Crystal & Space group & System & Functional & Remark & Result \\
\hline
AlPS$_4$ & I222 & substitutional iodine on the sulfur site (IS), 4.17% I & rev-vdW-DF2 & - & lattice parameter a 5.674 Å; unit-cell edge length b 5.732 Å; unit-cell parameter c 9.244 Å; ⟨d$_{NN}$⟩ (dopant site, 2-fold coordination) 2.791 Å; relative change in mean atomic volume 3.779 % \\
TiSnS4 & P2/m & sheet, 2 layers & PBE+D3(BJ) & doubtful & DOS within ~0.2 eV of E$_F$ 0.125 states/eV per atom \\
Cu3Au-type Pt$_3$Cd(111) surface & - & 11.5 Å film & DFT (LDA) & - & work function 5.40 eV \\
BaAg$_2$TiS$_4$(010) surface & I222 & 10.5 Å film & DFT-r2SCAN & - & calculated lowest direct band-gap energy E$_{dir}$ 1.046 eV \\
Sn$_4$S$_5$Te$_3$ & - & atomically thin sheet & DFT-PBEsol & - & DOS within ~0.4 eV of E$_F$ 0.200 states/eV per atom \\
NbWB$_4$ & P$\bar{6}$m2 & neutral boron vacancy (VB) (site 5 of 6), 48-atom cell, from the pure elements & PET-MAD-S 1.6 (machine-learned potential) & - & formation energy -0.05 eV \\
WCrO$_6$ & Imma & - & DFT-r2SCAN & - & enthalpy of formation -1.76 eV atom⁻¹ \\
Pb$_7$S$_6$Se(100) surface & C2/m & 8.6 Å film & DFT-PBE & - & surface energy per unit area 0.36 J/m^2 \\
PdNiSi(10$\bar{1}$0) surface & P$\bar{6}$2m & 10.7 Å film & DFT-PBEsol & - & work function 4.67 eV \\
CoPt$_2$NiSi$_4$ & Pm & substitutional silver on the platinum site (AgPt) (next to 2 Co, 2 Pt and 6 Si), under +0.5% of biaxial strain in the (001) plane (on the ordered crystal's own axes), 25% Ag & DFT-PBE & - & lattice parameter a 5.400 Å; unit-cell edge length b 3.445 Å; unit-cell parameter c 5.921 Å; ⟨d$_{NN}$⟩ (dopant site, 10-fold coordination) 2.679 Å; relative change in mean atomic volume 0.705 % \\
Ni$_2$Cu$_3$(100) surface & C2/m & 7.2 Å film & SevenNet-l3i5 (machine-learned potential) & - & surface energy per unit area 1.88 J/m^2 \\
InGa2AlSbAs3 & Cm & - & DFT-PBE & - & enthalpy of formation -0.29 eV atom⁻¹ \\